First-principles data

compound & case & theory & enthalpy relative to the P63mc phase (form 1) [meV per atom] \\
\hline
3C-silicon carbide & at 12 GPa & PET-OMat-S (machine-learned potential) & -6.63 \\